Calculated properties

scalar-relativistic r2SCAN gives a single gas-phase pair of neutral Ba and La atoms (lowest electronic state found, relative to the separated-atom limit) (remark: not checked against measurements; r2SCAN's free La atom has a configuration that isn't the lowest in CCSD(T)) a pair interaction energy at an interatomic distance of 1.2 Å of 165.8 eV, a pair interaction energy at an interatomic distance of 1.3 Å of 118.7 eV, a pair interaction energy at an interatomic distance of 1.4 Å of 85.03 eV, a pair interaction energy at an interatomic distance of 1.5 Å of 60.15 eV, a pair interaction energy at an interatomic distance of 1.6 Å of 41.82 eV and a pair interaction energy at an interatomic distance of 1.8 Å of 19.72 eV.

r2SCAN+rVV10 predicts that a C atom (in CO; bonded to O, and to 3 Cu of the surface) of reacted tricarbonyl(1,3-cyclohexadiene)ruthenium (split into C8H8O2Ru (on Cu) and CO (on Cu)) on bare Cu(111) (coverage 1.14 per nm²) (remark: other products may be lower) has a bond length d(C-O) of 1.17 Å, a shortest C–Cu bond length to the surface of 2.01 Å, a C-Cu bond length to surface (max) of 2.03 Å and a height along the surface normal, measured from the adsorbate-free slab's topmost heavy atom of 1.5 Å.